Computed values

formula, space group, method, ratio of coherence conductivity κ_c to total lattice thermal conductivity κ_L at room temperature (BTE with the r2SCAN functional) [%], ratio of maximum to minimum directional lattice thermal conductivity at room temperature from the Boltzmann transport equation with the r2SCAN functional, "worst-direction phonon thermal conductivity k_ph at room temperature (Boltzmann transport, r2SCAN) [W/mK]", mean fractional phonon linewidth at room temperature from r²SCAN Boltzmann transport calculations [%], "κ_l,avg at room temperature (r²SCAN) [W/mK]"
ordered Mg0.5Hg0.5SiP2, "I-4, No. 82", Boltzmann equation in r2SCAN, 1.66, 1.02, 7.10, 1.19, 7.2